DFT results

Task: estimate the r2SCAN meta-GGA result for Pt₄AgAu₄ in #139.
Answer: R at λ = 450 nm 58 %, R at λ = 550 nm 63 %, R at λ = 633 nm 66 % and R at λ = 650 nm 67 %